formula, symmetry, system, theory, remark, result
CsF6HfK, P3m1, "+2.4% biaxial strain in the (0001) plane, other dimensions held", GGA-PBEsol, -, elastic strain energy 2.012 meV per atom; ⟨σ∥⟩ (tension positive) 1.217 GPa
BiSb3Te6, R3m, "+1.5% biaxial strain in the (0001) plane, other dimensions held", PBE+D3(BJ), -, elastic strain energy 4.356 meV per atom; ⟨σ∥⟩ (tension positive) 1.406 GPa
S5Se3SnTaW2, P3m1, +0.8% biaxial strain in the (0001) plane, vdW-DF-cx, doubtful: it includes the strain energy of another functional's geometry, elastic strain energy 0.528 meV per atom
Zn2Sc3AlO8, R-3m, +2% biaxial strain in the (0001) plane, GGA-PBEsol, -, elastic strain energy 8.648 meV per atom; ⟨σ∥⟩ (tension positive) 6.263 GPa
cesium lithium chromate, F-43m, +3% biaxial strain in the (111) plane, AM05, -, elastic strain energy 6.095 meV per atom; ⟨σ∥⟩ (tension positive) 1.719 GPa
AsCd2Cl, R3m, -1.2% biaxial strain in the (0001) plane, GGA-PBEsol, -, elastic strain energy 2.863 meV per atom; ⟨σ∥⟩ (tension positive) -1.205 GPa
CsLaNF, R3m, -3% uniaxial strain along [11-20], CHGNet 0.3.0 (machine-learned potential), -, elastic strain energy 4.125 meV per atom; longitudinal stress in uniaxial tension (+) or compression (−) -2.150 GPa
In5N2P3, Imm2, -1.5% uniaxial strain along [100], GGA-PBEsol, -, elastic strain energy 1.592 meV per atom; longitudinal stress in uniaxial tension (+) or compression (−) -1.578 GPa
Al2BN3, -, "freestanding sheet, -2% biaxial strain in its plane", PET-MAD-S 1.6 (machine-learned potential), -, elastic strain energy 25.65 meV per atom; average in-plane stress (tensile positive) -5.934 N/m
rutile tin dioxide, -, -1% biaxial strain in the (110) plane, LDA, -, elastic strain energy 3.988 meV per atom; ⟨σ∥⟩ (tension positive) -5.569 GPa
CuIn2Al3O8, Cm, -0.8% biaxial strain in the (001) plane, MACE-MPA-0 (machine-learned potential), -, elastic strain energy 1.033 meV per atom; ⟨σ∥⟩ (tension positive) -1.821 GPa
Al3PAs2, Imm2, +1% uniaxial strain along [100], GFN1-xTB (tight binding), -, elastic strain energy 0.576 meV per atom; longitudinal stress in uniaxial tension (+) or compression (−) 0.847 GPa
cadmium fluoride, -, "freestanding sheet, +3.2% uniaxial strain along a shortest lattice vector", PBE+D3, -, elastic strain energy 3.649 meV per atom; uniaxial stress (tension positive) 1.155 N/m
NiSiTi, F-43m, "-3.6% biaxial strain in the (110) plane, other dimensions held", GGA-PBE, -, elastic strain energy 50.27 meV per atom; ⟨σ∥⟩ (tension positive) -16.45 GPa
CuZr, Cm, -1% biaxial strain in the (010) plane, EAM (force field), doubtful: it relaxed to a cell whose proportions differ from the given one's by over 8%, elastic strain energy 1.790 meV per atom; ⟨σ∥⟩ (tension positive) -1.582 GPa
bismuth scandate, Pnma, +3% uniaxial strain along [100], SevenNet-l3i5 (machine-learned potential), -, elastic strain energy 6.214 meV per atom; longitudinal stress in uniaxial tension (+) or compression (−) 5.003 GPa